Calculated properties

crystal; symmetry; theory; result
Ti₂MnIr₂PdAl₂; #115; r²SCAN; density of states at the Fermi level with spin-orbit coupling 0.31 per eV per atom
Y₂Ta₄Al₃N₃; #15; r²SCAN; "EFG tensor eigenvalue V_zz for Y 3.06 ×10²¹ V/m²; Y quadrupolar asymmetry parameter η_Q 0.46"
HfAuIn; #139; r²SCAN; "orbital-resolved DOS at E_F for Hf 5d (eV⁻¹ per Hf atom) 0.31; orbital-resolved DOS at E_F for Au 5d (eV⁻¹ per Au atom) 0.039; orbital-resolved DOS at E_F for In 5s (eV⁻¹ per In atom) 0.044; orbital-resolved DOS at E_F for In 5p (eV⁻¹ per In atom) 0.24"
chalcophanite (ZnMn₃O₇·3H₂O); -; r2SCAN+U+rVV10; "H 1s orbital occupancy per atom 0.4; H 1s-band center vs. VBM (occupied states) -7.12 eV"
FeSiP₃O₁₁; #167; r2SCAN+U shifted to the HSE06 gap; "n_∞ 1.64; high-frequency dielectric constant ε_∞ 2.69; n(589 nm) 1.66; long-wavelength Δn 0.003; birefringence at a wavelength of 589 nm 0.004; V_d 39"
WMo₂Fe; #35; r²SCAN; "orbital-resolved DOS at E_F for W 5d (eV⁻¹ per W atom) 0.44; orbital-resolved DOS at E_F for Mo 4d (eV⁻¹ per Mo atom) 0.47; orbital-resolved DOS at E_F for Fe 3d (eV⁻¹ per Fe atom) 0.44"
Pd₂Pt; #164; r²SCAN; "shortest Pd–Pd distance 2.76 Å; shortest Pt–Pt distance 2.77 Å"
Cs₃(B₁₂H₁₂)At; #166; r²SCAN; E_f -0.51 eV/atom
KSn(SO₄)F; #2; r2SCAN shifted to the HSE06 gap; "threshold energy for direct absorption of 1 per micrometer 5.13 eV; calculated offset of the absorption onset above the band gap 0.21 eV; threshold energy for direct absorption of 10 per micrometer 5.26 eV; α_direct at λ = 589 nm 0.00 per μm; maximum theoretical PV efficiency for a 0.5-micrometer-thick absorber (direct absorption only) 0.0 %"
NaN3; C2/m; r²SCAN; "mean atoms-in-molecules (AIM) charge on Na 0.89 e; mean atoms-in-molecules (AIM) charge on N -0.30 e"
CrRh4; I4/m; r²SCAN; E_f -0.09 eV/atom
TlFeW₂O₈; #164; r2SCAN+U shifted to the HSE06 gap; "n_∞ 1.94; high-frequency dielectric constant ε_∞ 3.76; n(589 nm) 2.00; long-wavelength Δn 0.029; birefringence at a wavelength of 589 nm 0.029; V_d 22"